Calculated properties

formula  case  theory  remark  hafnium-chlorine distance in the transition-state geometry, for the bond that forms [Å]  chlorine-hydrogen distance in the transition-state geometry, for the bond that breaks [Å]  minimum possible magnitude of the TS imaginary frequency [cm-1]
chlorinated monoclinic HfO2(-111), with 2.3 terminal Cl and 6.9 bridging Cl per nm²  etch step *HfCl2 + HCl(g) → *HfCl2-Cl + H (on 1 O) (HCl splitting its H-Cl bond), at a site where one Hf atom starts bonded to O at 1.98, O at 2.03, O at 2.06, O at 2.17, O at 2.31, Cl at 2.42, Cl at 2.73 Å, 1.31 nm² cell  r2SCAN+rVV10  includes the strain of a crowded layer  2.70  1.55  842